At the r2SCAN+rVV10 level, half-Heusler BiCoHf shows a volume of 19.2 Å³/atom.